DFT results

CsKRb2Zr2F12 (P3m1, trigonal) by vdW-DF => mixing enthalpy with respect to P-3m1 CsRbZrF6 and P-3m1 KRbZrF6 2.366 meV per atom